Compound; Symmetry; Case; Method; Computed E_gap [eV]; experimental value
Al6PN2As3; P31m; -; PBE; 0.0; -
CrAu4; I4/m; (110) surface, 13.9 Å film; RPBE; 0.0; -
VW3Si8; Immm; -; r2SCAN+rVV10; 0.0; -
SnSTe; P3m1; 2D sheet, 4 layers; LDA; 0.0; -
Hf2ZrTiCl12; P-31m; -; HSE06; 0.0; -
ZnSnSb2; P-4m2; (001) surface, 4.7 Å film; PBEsol; 0.0; bulk ZnSnSb2 (chalcopyrite, I-42d): band gap 0.4 eV
β-tin Si; -; (001) surface, 10.5 Å film; revPBE; 0.0; bulk Si (Fd-3m): band gap 1.1 eV (bulk)
InSe; Pnnm; -; r2SCAN+D3(BJ); 1.0; InSe (γ, R3m): band gap 1.25 eV (single crystal, 298 K, PL peak energy, exfoliated multilayer flake about 20 nm thick, photoluminescence)
Ga3AlAs2PSb; Pm; -; r2SCAN+D3(BJ); 0.8; -
Si5C; Imm2; -; PBE; 0.0; -
K2SeBr3Cl3; R-3m; -; r2SCAN+rVV10; 2.2; -
GeSi2; P3m1; -; LDA; 0.4; -
Ta2O5; Pmmn; -; HSE06@PBE; 4.1; Ta2O5 (phase not stated): band gap 4.0 eV (approximate)
SnO2; P6222; -; PBE; 2.0; SnO2 (P42/mnm): band gap 3.6 eV (n-type)
Zn2TiSnO6; R3; -; LDA; 2.5; -
rutile-type CaBr2; -; (001) surface, 4.4 Å film; HSE06; 5.9; -